Computed values

| Crystal | Space group | Theory | Remark | net spin moment [μB/atom] |
|---|---|---|---|---|
| InVTe3 | C2/m | r²SCAN+rVV10 | - | 0.00 |
| TaMn7Ni8As8 | No. 216 | r²SCAN | - | 1.25 |
| Ru3O4 | No. 12 | r²SCAN | - | 0.00 |
| Ge2S3F2 | No. 14 | r²SCAN+rVV10 | - | 0.00 |
| MnWO3(SeO4) | No. 12 | r²SCAN+U+rVV10 | - | 0.00 |
| LaZnO2 | No. 25 | r²SCAN | - | 0.00 |
| Fe2Al5 | No. 123 | r²SCAN | - | 0.00 |
| Mn2Si3O8 | No. 2 | r²SCAN | - | 0.00 |
| ordered NiSb0.5P0.5 | No. 164 | r²SCAN+rVV10 | - | 0.00 |
| BeGa2GeN4 | No. 7 | r²SCAN | - | 0.00 |
| Na14Cu2Os7Ta9O48 | R-3 | r²SCAN+U | - | 0.04 |
| Y5C | No. 87 | r²SCAN | - | 0.00 |
| Rb7Ag8F24 | Pm-3m | r²SCAN | - | 0.00 |
| HfVO3 | No. 62 | r²SCAN+U | the magnetic order is undecided | 0.60 |
| W3Ge | P4/nmm | r²SCAN | - | 0.00 |
| NbAsS5 | No. 2 | r²SCAN+rVV10 | - | 0.00 |
| LaCu2Au4 | Pnma | r²SCAN | - | 0.00 |
| FeScTaO5 | P21/c | r²SCAN+U | - | 0.00 |
| CdOI2 | No. 15 | r²SCAN+rVV10 | - | 0.00 |
| La2FeS4 | No. 13 | r²SCAN+rVV10 | - | 0.00 |
| FeGaRh2O6 | No. 146 | r²SCAN+U | the magnetic order is undecided | 0.50 |
| BaSr2MnPHF4 | R3m | r²SCAN | - | 0.00 |
| Y10TiB16O3 | No. 164 | GGA-PBEsol | - | 0.00 |
| Sc3Sn4B | No. 162 | r²SCAN | - | 0.00 |
| Sc2Si | No. 139 | r²SCAN | - | 0.19 |
| Cr2RuS5 | P-1 | r²SCAN+rVV10 | - | 0.07 |
| MnCoP2 | No. 26 | r²SCAN | - | 0.00 |
| TaMo2C2 | No. 194 | r²SCAN | - | 0.00 |
| Ti5NbC5 | C2/m | r²SCAN | - | 0.00 |
| PdMoO4 | No. 7 | r²SCAN | - | 0.00 |
| CaCu3SnTc3O12 | No. 11 | r²SCAN+U | the magnetic order is undecided | 0.15 |
| PbTiO4 | No. 7 | r²SCAN+rVV10 | - | 0.00 |